SiGe:N (F-43m, N_N = 2.2×10²⁰ cm⁻³, 0.926% of Ge sites) (long-range-ordered alloy, periodic impurities in the neutral charge state, lattice vectors from r2SCAN before doping, defect point group 3m, SOC off) was studied in r²SCAN (remark: not checked against measurements; other states lie between the host-like edges), where its theoretical change in Eg with doping (host-like valence edge to host-like conduction edge) equals 0.002 eV.
Within HSE06 on r²SCAN geometries, rhombohedral InGaZnO₄ (R3m) with Lu substituting for 11.1% of the Zn (1.4×10²¹ dopants per cm³) (gallium and zinc occupying different crystal layers, neutral dopant superlattice, r2SCAN cell parameters of the undoped host, SOC excluded) (remark: this method missed its lab check) is found to have a theoretical change in Eg with doping (host-like valence edge to host-like conduction edge) of 0.019 eV.
GaP (F-43m) with Si on 1.56% of the Ga sites (3.9×10²⁰ cm⁻³) (periodic array of neutral dopants, at the undoped r2SCAN lattice, no spin-orbit coupling) was studied in TASK on r²SCAN geometries (remark: the same calculation in HSE06 missed its lab check), where its theoretical change in Eg with doping (host-like valence edge to host-like conduction edge) equals -0.063 eV.
heavily Te-doped In₂O₃ (Ia-3) with 3.12% substitution on the In sublattice (9.5×10²⁰ cm⁻³) (neutral impurity under periodic boundary conditions, site surrounded by 6 O, site-symmetry group 3, cell held at the undoped r2SCAN lattice, without spin-orbit coupling) was studied in r²SCAN (remark: the same calculation in HSE06 missed its lab check; another form is close in energy, and other methods may prefer it), where its theoretical change in Eg with doping (host-like valence edge to host-like conduction edge) equals 0.460 eV.
BAs (F-43m) with Si on 3.12% of the As sites (1.1×10²¹ cm⁻³) (periodic array of neutral dopants, at the undoped r2SCAN lattice, no spin-orbit coupling) was studied in r²SCAN (remark: the same calculation in HSE06 missed its lab check), where its theoretical change in Eg with doping (host-like valence edge to host-like conduction edge) equals -0.049 eV.
InGaZnO4 (R3m) with Ge on 4% of the Ga sites (4.9×10²⁰ cm⁻³) (crystal with Ga and Zn in separate layers, periodic array of neutral dopants, at the undoped r2SCAN lattice, no spin-orbit coupling) was studied in LAK on r²SCAN geometries (remark: the same calculation in HSE06 missed its lab check), where its theoretical change in Eg with doping (host-like valence edge to host-like conduction edge) equals -0.037 eV.
MgZnO2 (Pmc21) with In on 6.25% of the Zn sites (1.3×10²¹ cm⁻³) (ordered alloy, periodic array of neutral dopants, at the undoped r2SCAN lattice, no spin-orbit coupling) was studied in TASK on r²SCAN geometries (remark: the same calculation in HSE06 missed its lab check), where its theoretical change in Eg with doping (host-like valence edge to host-like conduction edge) equals -0.297 eV.
Within TASK on r²SCAN geometries, heavily V-doped Si₃Ge (P-4m2) with 2.08% substitution on the Si sublattice (7.5×10²⁰ cm⁻³) (ordered alloy, charge-neutral dopants repeated periodically, Si_2Ge_2-coordinated site, cell at the pristine-host r2SCAN lattice, site symmetry mm2 (C2v), spin-orbit omitted) (remark: not checked against measurements; another form is close in energy, and other methods may prefer it) is found to have a theoretical change in Eg with doping (host-like valence edge to host-like conduction edge) of 0.243 eV.
heavily N-doped Si₃Ge (P-4m2) with 1.56% substitution on the Ge sublattice (1.9×10²⁰ cm⁻³) (ordered-alloy crystal, periodically repeated neutral dopant, fixed undoped r2SCAN cell, mirror-only (m) site, no spin–orbit coupling) was studied in r²SCAN (remark: not checked against measurements; another form is close in energy, and other methods may prefer it; other states lie between the host-like edges), where its theoretical change in Eg with doping (host-like valence edge to host-like conduction edge) equals -0.003 eV.
P6_3mc AlN with a substitutional O_N concentration of 6.7×10²⁰ cm⁻³ (1.39% of N sites) (periodic neutral impurities, r2SCAN lattice of the undoped host, spin-orbit coupling neglected) was studied in r²SCAN (remark: the same calculation in HSE06 missed its lab check), where its theoretical change in Eg with doping (host-like valence edge to host-like conduction edge) equals -0.142 eV.
heavily vanadium-doped 3C-SiC (F-43m, doping concentration 1.5×10²¹ cm⁻³, 3.12% Si-site substitution) (periodic doping, neutral charge state, lattice vectors held at pristine r2SCAN values, -42m symmetry at the dopant, SOC off) was studied in LAK on r²SCAN geometries (remark: not checked against measurements; another form is close in energy, and other methods may prefer it; other states lie between the host-like edges), where its theoretical change in Eg with doping (host-like valence edge to host-like conduction edge) equals 0.077 eV.
ZnO (P63mc) with P on 1.39% of the Zn sites (5.9×10²⁰ cm⁻³) (periodic array of neutral dopants, at the undoped r2SCAN lattice, site symmetry 3m, no spin-orbit coupling) was studied in TASK on r²SCAN geometries (remark: the same calculation in HSE06 missed its lab check), where its theoretical change in Eg with doping (host-like valence edge to host-like conduction edge) equals -0.177 eV.
ZnSe:Br (F-43m, N_Br = 6.9×10²⁰ cm⁻³, 3.12% of Se sites) (periodic neutral impurities, r2SCAN lattice of the undoped host, spin-orbit coupling neglected) was studied in HSE06 on r²SCAN geometries (remark: this method missed its lab check), where its theoretical change in Eg with doping (host-like valence edge to host-like conduction edge) equals -0.061 eV.
Within HSE06 on r²SCAN+rVV10 geometries, 2H-MoS₂ (P63/mmc) doped on the S site to Te/(Te + S) = 6.25% (2.3×10²¹ cm⁻³) (layered bulk crystal, periodic neutral dopants, pristine r2SCAN+rVV10 cell, no SOC) (remark: this method missed its lab check; other states lie between the host-like edges) is found to have a theoretical change in Eg with doping (host-like valence edge to host-like conduction edge) of -0.135 eV.
hexagonal 2H-MoS₂ (P63/mmc) with Mo sites 4.17% occupied by W (7.7×10²⁰ dopants/cm³) (layered bulk crystal, periodic neutral dopants, pristine r2SCAN+rVV10 cell, no SOC) was studied in LAK on r²SCAN+rVV10 geometries (remark: the same calculation in HSE06 missed its lab check), where its theoretical change in Eg with doping (host-like valence edge to host-like conduction edge) equals 0.001 eV.
CdTe:In (F-43m, N_In = 2.3×10²⁰ cm⁻³, 1.56% of Cd sites) (periodically repeated neutral impurity, at the pure host's r2SCAN+rVV10 lattice constants, SOC not included) was studied in r²SCAN (remark: the same calculation in HSE06 missed its lab check), where its theoretical change in Eg with doping (host-like valence edge to host-like conduction edge) equals -0.064 eV.
Within r²SCAN, GaP:S (F-43m, N_S = 3.9×10²⁰ cm⁻³, 1.56% of P sites) (periodic neutral impurities, r2SCAN lattice of the undoped host, spin-orbit coupling neglected) (remark: the same calculation in HSE06 missed its lab check) is found to have a theoretical change in Eg with doping (host-like valence edge to host-like conduction edge) of -0.008 eV.
Within LAK on r²SCAN geometries, AlAs:Si (F-43m, N_Si = 3.4×10²⁰ cm⁻³, 1.56% of Al sites) (periodic neutral impurities, r2SCAN lattice of the undoped host, spin-orbit coupling neglected) (remark: the same calculation in HSE06 missed its lab check) is found to have a theoretical change in Eg with doping (host-like valence edge to host-like conduction edge) of -0.024 eV.
CdTe:Cu (F-43m, N_Cu = 4.5×10²⁰ cm⁻³, 3.12% of Cd sites) (periodically repeated neutral impurity, at the pure host's r2SCAN+rVV10 lattice constants, SOC not included) was studied in LAK on r²SCAN geometries (remark: the same calculation in HSE06 missed its lab check), where its theoretical change in Eg with doping (host-like valence edge to host-like conduction edge) equals -0.115 eV.
Within TASK on r²SCAN geometries, S-doped BP (F-43m, 3.12% of P sites substituted, 1.3×10²¹ cm⁻³) (periodic neutral impurities, r2SCAN lattice of the undoped host, spin-orbit coupling neglected) (remark: the same calculation in HSE06 missed its lab check) is found to have a theoretical change in Eg with doping (host-like valence edge to host-like conduction edge) of -0.008 eV.
4H-SiC (P63mc) with a substitutional Ti concentration of 1.3×10²¹/cm³ (2.78% of C lattice sites) (periodically repeated neutral dopants, k site coordinated by 4 Si, r2SCAN lattice constants of the pristine host, site symmetry m, no SOC) was studied in HSE06 on r²SCAN geometries (remark: this method missed its lab check; other states lie between the host-like edges), where its theoretical change in Eg with doping (host-like valence edge to host-like conduction edge) equals 0.146 eV.
heavily Zn-doped InAlP₂ (P-4m2) with 6.25% substitution on the Al sublattice (6.8×10²⁰ cm⁻³) (ordered alloy, periodically repeated neutral dopants, lattice constants fixed at the undoped r2SCAN values, no SOC) was studied in HSE06 on r²SCAN geometries (remark: this method missed its lab check), where its theoretical change in Eg with doping (host-like valence edge to host-like conduction edge) equals -0.047 eV.
Within TASK on r²SCAN geometries, GaSb:Sn (F-43m, N_Sn = 5.5×10²⁰ cm⁻³, 3.12% of Ga sites) (periodically repeated neutral impurity, at the pure host's r2SCAN+rVV10 lattice constants, SOC not included) (remark: the same calculation in HSE06 missed its lab check) is found to have a theoretical change in Eg with doping (host-like valence edge to host-like conduction edge) of -0.015 eV.
AlSb:Mg (F-43m, N_Mg = 2.7×10²⁰ cm⁻³, 1.56% of Al sites) (periodically repeated neutral impurity, at the pure host's r2SCAN+rVV10 lattice constants, SOC not included) was studied in TASK on r²SCAN geometries (remark: the same calculation in HSE06 missed its lab check), where its theoretical change in Eg with doping (host-like valence edge to host-like conduction edge) equals -0.024 eV.
InAlP2 (P-4m2) with Si on 3.12% of the In sites (3.4×10²⁰ cm⁻³) (ordered alloy, periodic array of neutral dopants, at the undoped r2SCAN lattice, no spin-orbit coupling) was studied in TASK on r²SCAN geometries (remark: the same calculation in HSE06 missed its lab check; the band edge that is followed isn't the host's outermost in this method), where its theoretical change in Eg with doping (host-like valence edge to host-like conduction edge) equals -0.090 eV.
Within HSE06 on r²SCAN geometries, zinc-blende SiC (3C, F-43m) with 3.12% O substitution on the Si sublattice (1.5×10²¹ dopants/cm³) (periodic dopants (q = 0, site sym. mm2), undoped r2SCAN cell, w/o SOC) (remark: not checked against measurements; other states lie between the host-like edges) is found to have a theoretical change in Eg with doping (host-like valence edge to host-like conduction edge) of 0.214 eV and a theoretical HOMO–LUMO gap of the doped supercell over the sampled k-points of 1.498 eV.
cubic BN (F-43m) doped with Se on 1.56% of the N sites (1.3×10²¹ cm⁻³) (periodic neutral impurities, r2SCAN lattice of the undoped host, spin-orbit coupling neglected) was studied in r²SCAN (remark: the same calculation in HSE06 missed its lab check), where its theoretical change in Eg with doping (host-like valence edge to host-like conduction edge) equals -0.204 eV.
H-doped InGaZnO₄ (R3m, 1% of O sites, 4.9×10²⁰ cm⁻³) (Ga and Zn in separate layers, periodic neutral dopants, site beside 1 Ga and 3 Zn, undoped r2SCAN lattice, no SOC) was studied in TASK on r²SCAN geometries (remark: the same calculation in HSE06 missed its lab check), where its theoretical change in Eg with doping (host-like valence edge to host-like conduction edge) equals 0.054 eV.
hexagonal 2H-MoS₂ (P63/mmc) with S sites 2.08% occupied by I (7.7×10²⁰ dopants/cm³) (layered bulk crystal, periodic neutral dopants, pristine r2SCAN+rVV10 cell, no SOC) was studied in HSE06 on r²SCAN+rVV10 geometries (remark: not checked against measurements; its carriers are neither clearly free nor bound), where its theoretical change in Eg with doping (host-like valence edge to host-like conduction edge) equals -0.091 eV.
hexagonal 2H-MoS₂ (P63/mmc) with Mo sites 4.17% occupied by Os (7.7×10²⁰ dopants/cm³) (layered bulk, q = 0 dopants in a periodic supercell, cell fixed at the host r2SCAN+rVV10 lattice, dopant site mm2, spin-orbit coupling not included) was studied in TASK on r²SCAN+rVV10 geometries (remark: not checked against measurements; other states lie between the host-like edges; the band edge that is followed isn't the host's outermost in this method), where its theoretical change in Eg with doping (host-like valence edge to host-like conduction edge) equals 0.089 eV.
Within LAK on r²SCAN geometries, anatase TiO₂ (I41/amd) containing 4.6×10²⁰ cm⁻³ substitutional F on O sites (0.781% site fraction) (periodic neutral impurities, r2SCAN lattice of the undoped host, spin-orbit coupling neglected) (remark: the same calculation in HSE06 missed its lab check) is found to have a theoretical change in Eg with doping (host-like valence edge to host-like conduction edge) of 0.038 eV.
Within HSE06 on r²SCAN geometries, InN (P63mc) at a doping level of 2.0×10²¹ cm⁻³ (6.25% substitution of N by Te) (periodic neutral impurities, r2SCAN lattice of the undoped host, spin-orbit coupling neglected) (remark: this method missed its lab check) is found to have a theoretical change in Eg with doping (host-like valence edge to host-like conduction edge) of -0.421 eV.